Computed values

## tetragonal MoGe₂, bismuth dopant on a germanium site (BiGe), 1-in-18 replacement
GGA-PBEsol results
DOS within ~0.4 eV of EF: 0.299 states/eV per atom